{"formula": "BaCaTiRuO6", "sg": "Pmmm", "xc": "MACE-MPA-0 (machine-learned potential)", "remark": "doubtful: the cell and its end members may not have kept one structure", "ΔE_mix vs. P4/mmm Ba2TiRuO6 and P4/mmm Ca2TiRuO6 [meV/atom]": 5.122}
{"formula": "tetragonal Ti4CN3", "sg": "#123", "case": "neutral N-on-C antisite defect, 32-site supercell, all Δμ = 0 relative to the elemental phases", "xc": "PBE", "remark": "doubtful: it includes the strain energy of another functional's geometry", "E_f [eV]": -1.77}
{"formula": "Nb2CTe", "sg": "Imm2", "case": "(100) surface, 6.4 Å film", "xc": "PBEsol", "workfunction [eV]": 3.77}
{"formula": "Na2HCl", "sg": "C2/m", "case": "Se substituting for Cl, under +0.5% of biaxial strain in the (10-10) plane ({211} on the underlying cubic axes), 1 in 9", "xc": "HSE06@PBE", "computed max. energy gap near E_F [eV]": 3.144, "computed HOMO-LUMO gap [eV]": 1.288, "net magnetic moment of the simulation cell (spin only) [μB]": 1, "max. atomic spin moment m_s [μB]": 0.333}
{"formula": "hexagonal MgS (magnesium sulphide)", "sg": "#186", "case": "(10-10) facet, t_film = 7.0 Å", "xc": "PBE", "surface formation energy [J m-2]": 0.58}
{"formula": "tetragonal LiGe", "sg": "#88", "case": "(110) facet, t_film = 10.5 Å", "xc": "PBE", "electronic density of states near the Fermi level (within about 0.2 eV) [states/eV per atom]": 0.275}
{"formula": "monoclinic ordered Sc0.4In0.2Al0.2Ga0.2N", "sg": "#12", "xc": "PBEsol", "harmonic mean of the directional hole effective masses [m_0]": 0.665, "ΔE_mix vs. R-3m Sc2InAl2N5 and R-3m Sc2InGa2N5 [meV/atom]": 3.303}
{"formula": "Ni2AlSb", "sg": "Pmm2", "case": "(110) surface, 7.2 Å film", "xc": "PET-OMat-S (machine-learned potential)", "surface formation energy [J m-2]": 0.60}
{"formula": "TiSi2-type titanium digermanide", "case": "(010) facet, t_film = 10.7 Å", "xc": "PET-OMat-S (machine-learned potential)", "surface formation energy [J m-2]": 1.28}
{"formula": "wurtzite zinc(II) sulfide", "case": "(10-10) facet, t_film = 6.7 Å", "xc": "WC", "electron affinity χ [eV]": 3.82, "observed": "ZnS (phase not stated): electron affinity = 3.9 eV (300 K)"}
{"formula": "MoSeTe", "case": "nanosheet", "xc": "PBE", "cell length a [Å]": 3.436, "average nearest-neighbor distance [Å]": 2.614, "thickness between the outermost atoms [Å]": 3.483, "average distance from Se to its 3 nearest neighbors [Å]": 2.559}
{"formula": "AuCuAl2", "sg": "P21/m", "case": "(001) surface, 6.3 Å film", "xc": "PET-MAD-S 1.6 (machine-learned potential)", "surface formation energy [J m-2]": 1.42}
{"formula": "monoclinic In5AlP6", "sg": "#6", "case": "As dopant on a P site (site 3 of 6), site fraction 1/12", "xc": "PET-MAD-S 1.6 (machine-learned potential)", "substitution energy [eV]": 0.05}
{"formula": "orthorhombic RuCo3Ni2", "sg": "#47", "case": "(110) facet, t_film = 8.1 Å", "xc": "PBEsol", "electronic density of states near the Fermi level (within about 0.2 eV) [states/eV per atom]": 1.471, "spin polarization near the Fermi level [%]": -25.25, "max. atomic spin moment m_s [μB]": 1.733}
{"formula": "B2 TiRu", "case": "(110) facet, t_film = 13.1 Å", "xc": "MACE-MPA-0 (machine-learned potential)", "surface formation energy [J m-2]": 2.38}
{"formula": "orthorhombic ordered WS1.5Te0.5", "sg": "#31", "case": "nanosheet, 1 monolayer", "xc": "r2SCAN+rVV10", "remark": "doubtful", "ionisation energy [eV]": 5.03}